Computed values

compound & symmetry & case & method & e²qQ/h of ²⁷Al [MHz] & site spin magnetisation (Voronoi-cell integration) [electrons] \\
\hline
alpha-Al2O3 & R-3c & (C(O)–Cu(i)) defect complex, charge +1, spin 1, about C1 symmetry, nucleus: Al with 5 O at 1.84 to 2.10 Å and 1 C at 1.97 Å, 1.97 Å from the atom with the most spin & r2SCAN on HSE06 geometries & -9.68 & 0.029 \\
wurtzite AlN & P63mc & interstitial N next to interstitial N, charge -1, spin 1/2, about C1 symmetry, nucleus: Al with 4 N at 1.82 to 1.90 Å, 4.18 Å from the atom with the most spin & PBEsol on HSE06 geometries & -5.05 & 0.007 \\